Computed values

Task: estimate the r2SCAN result for the (10-10) surface of Cr2 Mn1 Te6 V1 (No. 162).
Answer: work function 4.9 eV

Task: estimate the r2SCAN result for the (112) surface of Ti1 W7 (No. 123).
Answer: work function 4.8 eV